DFT results

Calculations on the point defect Hf_{Sc} in Sc2IrAl (space group Fm-3m) (1-in-16 replacement) with PBEsol yield an average DOS within approximately ±0.4 eV of the Fermi level of 0.444 states/eV per atom.